Simulation summary

- IrAl (space group Pm-3m), argon trapped by the aluminum vacancy, argon with 8 Ir and 6 Al in its coordination shell: r2SCAN (remark: not checked against measurements; the real crystal is probably full of vacancies, unlike this ideal one; the small cell strains the interstitial, raising its energy) vacancy trapping energy of interstitial argon neglecting zero-point energy (positive when trapping is favorable) 7.52 eV, E_bind(Ar_i–vacancy) incl. ZPE (attraction positive) 7.53 eV